First-principles data

Q: What does PBEsol on HSE06 geometries give for a F–vacancy defect pair (F_C–V_Si) in 4H-SiC (4H polytype, charge -2, spin 1/2, on the hexagonal site of Si and the quasi-cubic site of C, about C1 symmetry, nucleus: C with 3 Si at 1.83 to 1.84 Å, with the most spin)?
A: The isotropic ¹³C hyperfine coupling a is 89.5 MHz, the axial ¹³C hyperfine coupling b (A∥ = a + 2b) is 48.0 MHz and the net spin on the atom (in its Voronoi cell) is 0.543 electrons.

Q: What does DD-PBE0 on HSE06 geometries give for As on C's site in C in Fd-3m (charge 0, spin 1/2, about C3v symmetry, nucleus: C with 4 C at 1.52 to 1.56 Å, 2.55 Å from the atom with the most spin, mean of 3 alike) (remark: the cell is far too small for this state)?
A: The isotropic ¹³C hyperfine coupling a is 36.5 MHz, the axial ¹³C hyperfine coupling b (A∥ = a + 2b) is -0.20 MHz and the net spin on the atom (in its Voronoi cell) is 0.018 electrons.

Task: estimate the PBEsol on HSE06 geometries result for C on O's site in beta-Ga2O3 in C2/m (charge +1, spin 1/2, on the O site with 3 Ga at a mean 1.87 Å, about Cs symmetry, nucleus: C with 1 O at 1.45 Å and 3 Ga at 1.97 to 2.27 Å, part of the defect and with the most spin) (remark: this charge is never the stable one).
Answer: isotropic ¹³C hyperfine coupling a 74.8 MHz, axial ¹³C hyperfine coupling b (A∥ = a + 2b) 53.6 MHz and net spin on the atom (in its Voronoi cell) 0.542 electrons